Calculated properties

At the HSE06@PBE level, ordered Ge$_{0.5}$Si$_{0.5}$O$_{2}$ in P2$_{1}$/c, #14 shows a theoretical band gap of 5.0 eV.